r²SCAN+rVV10 gives the reaction Hf* + Cl* + HCOOH(g) → Hf(HCOO)* + HCl(g) at a top Hf atom (originally bonded to 4 O and 3 Cl) on chlorinated monoclinic HfO2(-111), with 9.2 Cl per nm² (1.31 nm² cell) (remark: not checked against measurements; a state may be metastable; includes the strain of a crowded layer; may include a rearrangement of the surface) a ΔE of ligand uptake of -0.75 eV. HSE06-D3(BJ)//r²SCAN+rVV10 predicts that the reaction InCl3(CO)* + CO(g) → InCl3(CO)2* at a top In atom (originally bonded to 5 O) on bare bixbyite In2O3(111) (1.78 nm² cell) (remark: not checked against measurements; a state may be metastable) has a ΔE of ligand uptake of -0.23 eV.